DFT results

Crystal  Symmetry  System  Theory  Remark  Result  experimental value
Zn2SeCl2  P-3m1  on the lattice of Zn2SCl2  rVV10  -  lowest optical phonon at the zone centre (negative if imaginary) 51.16 cm⁻¹  -
Mg2AuRh  Fm-3m  -  r2SCAN+SOC  -  volume 16 Å³/atom  -
Na2AcYS4  P2/m, monoclinic  -  MS0  -  volume 25 Å³/atom  -
V3Te  Pm-3n, cubic  -  r2SCAN  -  density 7.979 g/cm³; mean distance to the nearest neighbour 2.516 Å; lattice constant a 4.887 Å; mean distance from the V site to its 14 nearest neighbours 2.840 Å  -
V2Fe  P-3m1, trigonal  P = 5 GPa  LDA  -  volume 11 Å³/atom  -
Ge4RuP4  P1, triclinic  ε_biax = +3% in the (001) plane, all other strains zero  HSE06  -  computed smallest direct gap 1.833 eV; energy relative to the unstrained cell 26.56 meV/atom; mean in-plane stress, positive in tension 7.335 GPa  -
GeTiN2O  I4mm, tetragonal  -  AM05  -  mean electron effective mass 0.25 m_e  -
Cd5SeTe4  R3m, rhombohedral  -2% (0001) biaxial strain  PBEsol  -  volume 32 Å³/atom  -
TiGa3N4  Pm-3m  -  r2SCAN  -  density of states within about 0.4 eV of the Fermi level 0.271 states/eV per atom; shear modulus (Hill average) 119.3 GPa; Young's modulus (Hill average) 305.2 GPa; highest zone-centre vibration of the computed cell 574.4 cm⁻¹; energy of mixing from GaN and TiN in the Fm-3m structure 136.8 meV/atom; Poisson's ratio (Hill average) 0.279  -
LiMoOsAl  F-43m, cubic  -  r2SCAN  -  density of states within about 0.2 eV of the Fermi level 0.101 states/eV per atom  -
Au4In7Cu  P-43m, cubic  -  HSE06  -  volume 23 Å³/atom  -
Mn4STe3  R3m, rhombohedral  -  PBEsol  not the ground state  density of states within about 0.2 eV of the Fermi level 0.650 states/eV per atom; spin polarisation near the Fermi level -41.83 %; largest spin moment on one atom 4.307 μB  -
CaLaS2  P4/mmm, tetragonal  -  PET-OMAD-S (machine-learned potential)  without LO-TO splitting  highest zone-center phonon frequency 258 cm-1  -
Y8Si5C  I-4, tetragonal  ε_biax = +2.4% in the (001) plane, all other strains zero  r2SCAN  -  mean distance to the nearest neighbour 2.764 Å; shortest distance from Y to its first shell of neighbours 2.585 Å; longest distance from Y to its first shell of neighbours 3.670 Å  -
HfZr3Se6Te2  P3m1, trigonal  +1.5% (0001) biaxial strain  rVV10  -  lowest optical phonon at the zone centre (negative if imaginary) 15.81 cm⁻¹  -
Mg2Zn4Se4STe  P1  -  HSE06  -  bulk modulus 56 GPa  -
HgMg3Se4  P-43m, cubic  -  PBEsol  -  static dielectric constant 10  -
In2BiSbSe4  P2/m, monoclinic  -0.8% (001) biaxial strain  PET-OMAD-S (machine-learned potential)  -  lowest optical phonon at the zone centre (negative if imaginary) 43.64 cm⁻¹  -
LaYCo  Immm, orthorhombic  -  HSE06  doubtful: the average over energy may be far from the value at the Fermi level itself, and can even change the other way  density of states within about 0.2 eV of the Fermi level 0.628 states/eV per atom  -
SnGeSeTe  Pmc2_1, orthorhombic  -  optB86b-vdW  doubtful  mean electron effective mass 0.17 m_e  -
KIrTe2  P6_3/mmc, hexagonal  -  r2SCAN  -  static dielectric constant 13  -
Na2LiAu3C6  R32, rhombohedral  -  LDA  -  mean electron effective mass 0.25 m_e  -
SnSi7  P3m1, trigonal  -  AM05  -  volume 22 Å³/atom  -
TaCoAl5  P4/mmm, tetragonal  -  HSE06  -  bulk modulus 139 GPa  -
cobalt metastannate  R-3, rhombohedral  -  r2SCAN  -  net magnetic moment 0.6 μB/atom  -
Nb2Al  I4/mmm  -  PBEsol+SOC  -  density of states within about 0.2 eV of the Fermi level 1.046 states/eV per atom; mean Fermi velocity 2.836 10⁵ m/s  -
GaAl2BN4  I-42m, tetragonal  ε_biax = -3% in the (001) plane, all other strains zero  r2SCAN  -  computed band gap 3.8 eV  -
Y2PtP  Amm2, orthorhombic  in the Ca2PtP lattice  r2SCAN  -  computed band gap 0.0 eV  -
AlSnGe2C3N  Pm, monoclinic  -  HSE06  -  mean distance from Sn to its 4 nearest neighbours 2.113 Å; mean distance from Ge to its 4 nearest neighbours 1.965 Å  -
GeSSe  P2_1/c, monoclinic  -  r2SCAN+D3(BJ)  -  density 3.884 g/cm³; mean distance to the nearest neighbour 2.275 Å; lattice constant a 6.705 Å; lattice constant b 7.786 Å; lattice constant c 6.344 Å; β of the conventional cell 108.5 °  GeSSe (α): density 4 g/cm³
MgCd4O5  I-4, tetragonal  ε_[001] = -0.75%, uniaxial  HSE06  -  mean transverse strain 0.336 %  -
Sr4Mg4SiGe3  Pm, monoclinic  -  HSE06  -  volume 26 Å³/atom  -